LAK on r2SCAN geometries gives a Ga atom (bonded to 4 O; 3.63 Å from the defect) at interstitial H (charge -1; as a hydroxyl; nearest metals Zn at 2.3 Å, In at 2.4 Å, Zn at 2.4 Å, Zn at 2.5 Å and Zn at 2.8 Å) in amorphous InGaZnO4 (remark: such values missed their lab check; a learned potential made the glass; it may ionize in a larger cell; metals trap two of the electrons, and in HSE06 such forms are almost never as stable as charge +1; includes a lasting rearrangement of the glass) a quadrupole coupling C_Q of ⁷¹Ga of -11.0 MHz.
DD-PBE0 on HSE06 geometries predicts that Os_{Si} in alpha-quartz silicon dioxide (charge +1, spin 1/2, about C2 symmetry, nucleus: O with 1 Si at 1.67 Å and 1 Os at 1.80 Å, 1.8 Å from the atom with the most spin, mean of 2 alike) has an isotropic ¹⁷O hyperfine coupling a of -7.46 MHz, an axial ¹⁷O hyperfine coupling b (A∥ = a + 2b) of -15.3 MHz, a quadrupole coupling eQVzz/h of ¹⁷O of -5.63 MHz and a net spin on the atom (in its Voronoi cell) of 0.076 electrons.